Calculated properties

At the LDA level, ZnSnO3 (C2/m) ([100]–[010] shear strain: +2.25%) shows an effective mass of electrons of 0.13 mₑ. According to GGA-PBEsol, Al3PAs2 (P3m1) has a length of lattice vector a of 3.967 Å, a c of 9.718 Å, a mass per unit volume of 3.282 g/cm³, an average nearest-neighbor distance ⟨dNN⟩ of 2.412 Å, a shortest As–neighbor distance in the first coordination shell of 2.441 Å and a longest As–neighbour distance in the first coordination sphere of 2.458 Å. According to r²SCAN+rVV10, K2PbSnCl6 (P4/mmm) has a formation enthalpy of -1.61 eV/atom. According to PBE+D3(BJ), NbSnS2Se2 (Cm) ([010]–[100] shear strain: +3.6%) has a theoretical VBM–CBM gap of 0.00 eV. According to GGA-PBE, MnFeNi6 (P4/mmm) (+0.5% biaxial strain in the (100) plane) has a c of 7.145 Å, a mass per unit volume of 8.506 g/cm³, an average nearest-neighbor distance ⟨dNN⟩ of 2.498 Å, a shortest Mn–neighbor distance in the first coordination shell of 2.515 Å and a longest Mn–neighbour distance in the first coordination sphere of 2.548 Å. At the PBE+D3(BJ) level, CuO (P4_2/mmc) (+2% (001) biaxial strain) shows a DOS near EF (about ±0.2 eV) of 0.554 states/eV per atom and a mean Fermi velocity ⟨vF⟩ of 2.981 10⁵ m/s. According to LDA, AgCuGa2Se4 (I-4) (at 6 GPa) has a theoretical VBM–CBM gap of 0.23 eV. At the GGA-PBEsol level, CdZnO2 (P-4m2) shows a V/N of 13.8 Å^3/atom. At the GFN1-xTB (tight binding) level, zinc-blende SiGe (F-43m) (-1.6% (001) biaxial strain) shows a V/N of 22.8 Å^3/atom. At the GGA-PBEsol level, AuBiS2 (Amm2) shows a DOS near EF (about ±0.2 eV) of 0.209 states/eV per atom and a mean Fermi velocity ⟨vF⟩ of 8.115 10⁵ m/s. According to GGA-PBEsol, KLaHf2O6 (P4/mmm) has a formation enthalpy of -3.40 eV/atom. At the GW (G0W0 from PBE) level, HfZrO4 (P-4m2) (+1.5% (100) biaxial strain) shows a theoretical minimum vertical band gap of 5.946 eV. According to CHGNet 0.3.0 (machine-learned potential), GaAlN2 (Cm) (-3.6% (100) biaxial strain, out-of-plane dimension fixed) has a total energy per atom referenced to zero strain of 42.68 meV/atom and a mean in-plane normal stress in the tension-positive convention of -17.56 GPa. According to GGA-PBEsol, pre-perovskite PbTiO3 (I4/m) (+2.25% biaxial strain in the (001) plane, other dimensions held) has a theoretical minimum vertical band gap of 2.180 eV. At the r²SCAN level, SmCo2Al3 (P6/mmm) shows a theoretical VBM–CBM gap of 0.00 eV. At the GFN1-xTB (tight binding) level, HfTi3O8 (Cm) shows a theoretical minimum vertical band gap of 2.015 eV. According to GGA-PBE, a nanosheet of NbSeSCl2 has an electron affinity of 3.75 eV. According to LDA, HfVNbS6 (P3m1) (cell parameters taken from HfZrNbS6) has a DOS near EF (about ±0.2 eV) of 0.494 states/eV per atom, a degree of spin polarisation around EF of 44.75 % and a highest spin moment of any atom of 1.084 μ_B. At the GGA-PBEsol level, CdZn4S5 (P3m1) (-2% (0001) biaxial strain) shows an effective mass of electrons of 0.19 mₑ. According to GFN1-xTB (tight binding), BiTe (R-3m) (remark: doubtful: it relaxed to a cell whose proportions differ from the given one's by over 8%) has a ΔE relative to P-3m1 of 159.9 meV/atom. At the r²SCAN+D3(BJ) level, Sr2N (R-3m) shows a DOS near EF (about ±0.2 eV) of 0.294 states/eV per atom and a mean Fermi velocity ⟨vF⟩ of 5.061 10⁵ m/s. According to GGA-PBE, Rb2Pd3Te4 (Fddd) (+2% uniaxial strain along [100]) has an effective mass of electrons of 0.55 mₑ. At the GGA-PBEsol level, Co3Pt2Pd (P4/mmm) shows a DOS near EF (about ±0.2 eV) of 1.139 states/eV per atom, a degree of spin polarisation around EF of -68.16 % and a highest spin moment of any atom of 1.848 μ_B. Experimentally, InSe (γ (3R), R3m) has a highest zone-centre phonon of 225 cm⁻¹ (single crystal, A1 nonpolar mode, Raman scattering). According to PBE+D3(BJ), monoclinic InSe (C2/m) (remark: without LO-TO splitting) has a highest phonon wavenumber at q = 0 (without LO–TO splitting) of 212 1/cm.